Calculated properties

Ge dangling bond (backed by three O) with added NH2 near the interface of GeO2 on Ge(001), at a depth of 3.6 Å in amorphous GeO2 from interface 2
functional: DFT-r2SCAN
remark: one site in one model; shallow levels aren't counted; a lower structure may be missing
stable charge across the gap of Ge: 0.00 e

H interstitial near the Ge(001) interface with HfO2, 0.1 Å into the Ge from interface 2, the lower (001) face of Ge against HfO2, bonded to 1 O at charge +1, bonded to 1 O at charge -1
functional: TASK
remark: one site in one model; shallow levels aren't counted; includes a wider rearrangement of the stack; its depth differs with its charge
stable charge across the gap of Ge: 1 e

threefold-coordinated Ge atom with one dangling bond and three Ge neighbours, near the interface between SiO2 and Ge(001), 1.0 Å deep in Ge, measured from interface 2
functional: DFT-r2SCAN
remark: one site in one model; shallow levels aren't counted
stable charge across the gap of Ge: -1 e